{"compound": "Nb0.5V1.5CAs", "space_group": "P63/mmc", "system": "substitutionally disordered alloy", "method": "r2SCAN meta-GGA", "ΔEf [eV per atom]": -0.6}
{"compound": "V0.75Mn0.25O2", "space_group": "Pmma", "system": "substitutionally disordered alloy", "method": "r2SCAN+U", "ΔEf [eV per atom]": -2.3}
{"compound": "LaV0.75Ti0.25O3", "space_group": "Pnma", "system": "random alloy", "method": "r2SCAN+U", "ΔEf [eV per atom]": -3.4}
{"compound": "weberite-type NbLa3O7", "space_group": "Pnma", "method": "r2SCAN meta-GGA", "ΔEf [eV per atom]": -3.6}
{"compound": "MgV0.5Al1.5O4", "space_group": "I41/amd", "system": "substitutionally disordered alloy", "method": "r2SCAN+U", "ΔEf [eV per atom]": -3.2}
{"compound": "BaRhB", "space_group": "P4/nmm", "method": "r2SCAN+rVV10", "ΔEf [eV per atom]": -0.5}
{"compound": "Cu3V0.5P1.5O8", "space_group": "P-1", "system": "substitutionally disordered alloy", "method": "r2SCAN meta-GGA", "ΔEf [eV per atom]": -1.7}
{"compound": "Pd0.254Pt0.746", "space_group": "Fm-3m", "system": "substitutionally disordered alloy", "method": "r2SCAN meta-GGA", "ΔEf [eV per atom]": 0.0}
{"compound": "TiP-type HfP", "method": "r2SCAN meta-GGA", "ΔEf [eV per atom]": -1.4}
{"compound": "ZnSi0.5Ge0.5N2", "space_group": "Pna21", "system": "substitutionally disordered alloy", "method": "r2SCAN meta-GGA", "ΔEf [eV per atom]": -0.6}
{"compound": "Gd2GeO5", "space_group": "P21/c", "method": "r2SCAN meta-GGA", "ΔEf [eV per atom]": -3.1}
{"compound": "IrAl0.233Sc0.767", "space_group": "Pm-3m", "system": "substitutionally disordered alloy", "method": "r2SCAN meta-GGA", "ΔEf [eV per atom]": -1.1}
{"compound": "half-Heusler NiMnSb", "space_group": "F-43m", "method": "r2SCAN meta-GGA", "ΔEf [eV per atom]": -0.4}
{"compound": "Lu0.75Bi0.25VO4", "space_group": "I41/amd", "system": "substitutionally disordered alloy", "method": "r2SCAN meta-GGA", "ΔEf [eV per atom]": -3.0}
{"compound": "Fe0.25Ti0.75Pt3", "space_group": "Pm-3m", "system": "substitutionally disordered alloy", "method": "r2SCAN meta-GGA", "ΔEf [eV per atom]": -0.8}
{"compound": "Ni1.5Fe1.5P", "space_group": "I-4", "system": "random alloy", "method": "r2SCAN meta-GGA", "ΔEf [eV per atom]": -0.3}